OsAl [Pm-3m], vanadium dopant on an Os site by optB86b-vdW on r²SCAN geometries -> V magnetic moment 0.28 Bohr magnetons
the second intermediate in the aqueous cleavage of the Sn-O bond of SnF3-OSn(OH)3 (a cluster model of SnO2) by H2O2 (keeping its O-O bond), 3 further explicit waters, etchant at 1 mol/L, a path on which the metal first binds the new group; at this point: with the bond whole and a new group other than water on the metal by B3LYP-D4/C-PCM -> tin–oxygen separation along the bond to the leaving group 2.110 angstrom
AlN(0001) with 0.75 ML F (relative to top-layer Al), reaction Al* + F* + C2H6(g) → Al(C2H5)* + HF(g) at a top Al atom (originally bonded to 3 N and 3 F), simulation cell with a 1.33 nm² cross-section parallel to the surface by RPBE//r²SCAN+rVV10 (remark: not checked against measurements; the polar slab has an unscreened field) -> reaction energy of ligand uptake 2.21 eV
ScAl7N8 [Cm], Ag_Al center, ordered alloy, 2a site coordinated by 4 N at an average distance of 1.91 Å, under the growth conditions most favorable for this defect, Δμ_Ag = 0 eV and Δμ_Al = -2.23 eV relative to the elemental phases by r²SCAN with HSE06 band edges + a polaron self-interaction correction (remark: the host itself is unstable; the chemical potentials are unsure; not checked against measurements) -> formation energy E_f of the defect with charge -1 for a Fermi level at the top of the valence band 7.26 eV
grain-boundary diffusion of Ge along the (10-12)[1-210] symmetric tilt boundary of hcp Ru by r²SCAN (remark: this method missed its lab check; may depend on the cell's width) -> change in diffusion activation energy from bulk to boundary (direction of lowest activation energy) -1.05 eV, minimum Qgb plus segregation energy, relative to lattice diffusion -1.87 eV
amorphous In-Zn mixed oxide with a molar In-to-Zn ratio of 1:3, In atom (bonded to 5 O; 3.13 Å from the defect) at interstitial H (charge -1; as H on metal; nearest metals Zn at 1.6 Å, Zn at 1.7 Å, In at 3.0 Å, Zn at 3.0 Å and In at 3.1 Å) by LAK on r²SCAN geometries (remark: such values missed their lab check, which had only other elements; a learned potential made the glass; the structure isn't a minimum in HSE06; usually not the lowest form at this charge) -> ¹¹⁵In nuclear quadrupole coupling constant (C_Q) -174 MHz
reaction AlH2(Cp)* → AlH(Cp)* + H* on Al-terminated Ni2Al3(10-11) by harmonic transition-state theory on r²SCAN+rVV10//rev-vdW-DF2 (remark: the same calculation in rev-vdW-DF2 missed its lab check on barriers) -> log10(k_rev/s⁻¹) at 300 °C, per site at unit coverages 8.2, log10 of the reaction probability per incident gas molecule at 300 °C 0.0
amorphous 3:1:1 indium-gallium-zinc oxide, O atom (neighbours Ga at 1.98 Å (which has 4 O), In at 2.05 Å (4 O), In at 2.06 Å (5 O), Zn at 2.11 Å (4 O); 1.87 Å from the defect) at an O vacancy (charge +2; the missing O was bonded to 3 In and 1 Zn; nearest metals Zn at 2.1 Å, In at 2.3 Å, In at 2.4 Å, In at 2.6 Å and Ga at 3.8 Å), broadening of 1 eV, energy axis shifted so the ZnO peak matches experiment by r²SCAN with a full core hole (remark: such values missed their lab check; a learned potential made the glass) -> O K-edge absorption threshold (taken at a cross-section of 0.25 Mb) 532.29 eV, absorption-weighted mean photon energy ⟨E⟩ at the O K edge from 528 to 548 eV 538.44 eV, O K-edge XAS peak position (1st of 2 peaks) 535.5 eV, position of the 2nd of 2 oxygen K-edge absorption peaks 537.6 eV
reaction HfH(cyclo[CCHCHCHCH])Cp(NH)Cl* → HfHCp(NH)Cl* + cyclo[CCHCHCHCH]* on Hf/N-terminated HfN(100) by harmonic transition-state theory on r²SCAN+rVV10//rev-vdW-DF2 (remark: the same calculation in rev-vdW-DF2 missed its lab check on barriers; the saddle has no imaginary mode on a rigid slab) -> log₁₀ of the forward rate constant kf (s⁻¹) at 200 °C -6.1, log₁₀ of the forward rate constant kf (s⁻¹) at 300 °C -2.8, log₁₀ of the forward rate constant kf (s⁻¹) at 400 °C -0.5, log10(k_rev/s⁻¹) at 300 °C, per site at unit coverages 1.4
non-polar orthorhombic (Pbcn) Hf0.5Zr0.5O2 with Se on 6.25% of the anion sites, fully relaxed, single Hf16Zr16O60Se4 SQS by r²SCAN+rVV10 -> volume/cation 38.13 Å3
gas-phase proton-transfer reaction VCl4 + HI → VCl3I + HCl by PW6B95-D3(BJ)//ωB97X-D3(BJ) (remark: the same calculation in ωB97M-V missed its lab check on activation energies) -> ΔH‡(298 K) relative to separated reactants on the doublet surface 57.9 kJ mol⁻¹
F-terminated amorphous Al2O3 (7.2 F nm⁻²), surface Al atom (bonded to 2 F and 2 O, and to F of the adsorbate; 1.0 Å below the adsorbate-free surface's top heavy atom) beside reacted F2 (split into 2 × F (on Al)), surface coverage 0.90 nm⁻² by r²SCAN+rVV10 (remark: one small patch, and a learned potential made the glass; the surface is metastable, as it has a lower form; other products may be lower) -> shortest Al–F bond 1.66 angstrom, longest Al–F bond length 1.76 angstrom, shortest Al–O bond 1.89 angstrom, longest Al–O bond length 2.04 angstrom, distance from surface Al to the bonded F atom of the adsorbate 1.90 angstrom